Y5Ag (space group P4/mmm), Ta substituting for Y (site 1 of 3), 1 in 20 by HSE06 → N(E) within ~0.4 eV of E<sub>F</sub> 1.034 states/eV per atom
Pd<sub>3</sub>Ag<sub>5</sub> (space group #65), gold atom occupying a silver lattice site (site 2 of 3), 1-in-20 replacement by PBEsol → N(E) within ~0.4 eV of E<sub>F</sub> 0.444 states/eV per atom
Rb<sub>2</sub>PdAgF<sub>6</sub> (space group #139), neutral fluorine monovacancy (site 2 of 2), 30-site supercell by SG4 → N(E) within ~0.4 eV of E<sub>F</sub> 0.239 states/eV per atom
Ru<sub>2</sub>Ir<sub>3</sub>Zn (space group #123), manganese atom occupying a ruthenium lattice site, 5.56% Mn-doped by PBEsol → N(E) within ~0.4 eV of E<sub>F</sub> 0.794 states/eV per atom, spin polarization near the Fermi level 1.08 %, total spin magnetic moment of the cell 1.525 μB, largest on-site spin moment 2.090 μB
Hf<sub>2</sub>Ni<sub>9</sub>Al (space group #123), neutral nickel monovacancy (site 4 of 4), 48-site supercell by AM05 → N(E) within ~0.4 eV of E<sub>F</sub> 0.742 states/eV per atom
TiMo<sub>3</sub>C<sub>2</sub>N<sub>2</sub> (space group #156), neutral molybdenum monovacancy (site 3 of 3), 32-site supercell by PBEsol → N(E) within ~0.4 eV of E<sub>F</sub> 0.441 states/eV per atom, total spin magnetic moment of the cell 0.000 μB, largest on-site spin moment 0.000 μB
TaNi (space group #123), neutral boron interstitial, 32-site supercell by HSE06 → N(E) within ~0.4 eV of E<sub>F</sub> 0.676 states/eV per atom
Co3Ni5Ge8 (space group Pm), In substituting for Ge (site 2 of 8), 1 in 16 by PBEsol → N(E) within ~0.4 eV of E<sub>F</sub> 0.414 states/eV per atom